HSE06 hybrid DFT run on CaRuO4 in I41/a, +1% biaxial strain in the (001) plane finished: lowest Γ-point phonon frequency excluding acoustic modes (imaginary reported as negative) = 95.60 cm⁻¹
DFT-LDA run on YNi₂Zn₃ intermetallic in P6/mmm, no. 191 finished: ΔEf = -0.43 eV atom⁻¹